Simulation summary

Within r2SCAN meta-GGA, Li2NaSi [No. 194] is found to have a magnetic moment per atom of 0.00 Bohr magnetons per atom.

SiB2O4F2 [I-42d] was studied in DFT (PBE), where its mass density equals 0.96 g cm⁻³, its ΔE vs. competing phases equals 19 meV/atom and its cohesion energy equals 6.18 eV atom⁻¹.